{"formula": "HfTi2TaAu2N2", "sg": "P2_1/m, No. 11", "xc": "DFT-r2SCAN", "shear modulus [GPa]": 67, "Young's modulus [GPa]": 179}
{"formula": "CuGeP14", "sg": "P-1, No. 2", "xc": "DFT-HSE06", "theoretical band gap [eV]": 1.86}